Computed values

At the r²SCAN level, an O atom (bonded to 2 In and 2 Zn; 3.82 Å from the defect) at an O vacancy (charge +2; the missing O was bonded to 3 In; nearest metals In at 1.9 Å, In at 2.3 Å, In at 2.3 Å, Ga at 3.0 Å and Ga at 3.5 Å) in InGaZnO4 quenched into the amorphous state at 3 K ps⁻¹ (remark: not checked against measurements; a learned potential made the glass; without the cell's charged background, about 0.2 eV higher per unit of positive charge; with the core hole its sign may differ) shows an initial-state O 1s binding-energy shift (relative to its element's mean in the defect-free film) of 0.65 eV and an initial-state O 1s binding-energy shift (relative to the same atom without the defect) of 0.28 eV.